Computed values

rhombohedral barium titanium oxide by rigid-ion Morse (force field) (remark: doubtful) => energy relative to the C2221 phase -29.95 meV atom⁻¹